Computed values

Calculations on the (112) surface plane of In<sub>3</sub>MgSr in I-4m2, #119 (outermost layer In, subsurface SrMgIn) with r2SCAN yield an electron work function of 3.81 eV.
Calculations on the (001) surface plane of orthorhombic antiperovskite Ca<sub>3</sub>GeO in Pnma, #62 (outermost layer 2 Ca, subsurface Ca, from the bulk band edges) with HSE06 (remark: The ionisation energy lies outside the usual range, so it may be wrong) yield a conduction band minimum below the vacuum level of 1.17 eV.
With r2SCAN, we obtain for the (0001) surface plane of GaMg<sub>2</sub> in P-62c, #190 (outermost layer half a layer of Ga, subsurface 3 Mg) an electron work function of 3.34 eV.
Calculations on ordered Mg<sub>0.2</sub>Hg<sub>0.8</sub>Te in I-4m2, #119 with r2SCAN+rVV10 yield a Mg–Te nearest-neighbor distance of 2.78 Å and a Hg–Te nearest-neighbor distance of 2.82 Å.
With r2SCAN, we obtain for the (110) surface plane of AlCs<sub>3</sub>Ge<sub>2</sub>O<sub>7</sub> in C2/c, #15 (outermost layer half a layer of Cs<sub>4</sub>O<sub>2</sub>, subsurface Ge) an outward shift δz of outer O atoms with respect to mid-slab of 0.02 Å.
With r2SCAN, we obtain for the (001) surface of Sc3NiSi3 in C2/m (ending in ScSi over Sc) an electron work function of 3.60 eV.
Calculations on O vacancy in Pb5Ti5O14 in P1 (site 1a at 0.8 0.89 0.59) with r2SCAN with HSE06 band edges (remark: further charges may be stable) yield an E(4+/2+) - E<sub>VBM</sub> of 0.40 eV, an E<sub>CBM</sub> - E(4+/2+) of 0.98 eV, an E(2+/0) - E<sub>VBM</sub> of 0.56 eV and an E<sub>CBM</sub> - E(2+/0) of 0.82 eV.
Calculations on a Cd-on-Ga antisite defect (Cd<sub>Ga</sub>) in GaCd<sub>2</sub>AgSe<sub>4</sub> in I-42m, #121 (at the allowed chemical potentials that minimize its formation energy) with r2SCAN+rVV10 with HSE06 band edges yield a defect formation energy ΔH<sub>D</sub>,q (q = 0, E<sub>F</sub> = E<sub>V</sub>) of 1.28 eV and a defect formation energy ΔH<sub>D</sub>,q (q = -1, E<sub>F</sub> = E<sub>V</sub>) of 1.37 eV.
Calculations on the N-Sn pair (N<sub>O</sub>–Sn<sub>Hf</sub>) in monoclinic hafnium dioxide with HSE06 (remark: some electrons of N_O–Sn_Hf(-3) may be the host's own; shallow levels aren't counted) yield a lowest charge at which the defect is stable of -3 e.
With r2SCAN, we obtain for a neutral In vacancy (V<sub>In</sub>) in InSr in Fdd2, #43 (16b lattice site, (x, y, z) = (0.12, 0.21, 0.96), In-rich chemical potential limit) a formation energy without structural relaxation of 1.94 eV.
Calculations on the (111) surface plane of half-Heusler RhScTe (outermost layer Te, subsurface Rh, from the bulk band edges) with r2SCAN yield an ionization potential (IP) of 4.95 eV.
Calculations on a self-trapped hole in Ca2SiS4 in Pnma with r2SCAN yield a self-trapping energy of 0.21 eV, an energy level above the valence band maximum of 0.89 eV and an energy cost of the lattice distortion of 0.68 eV.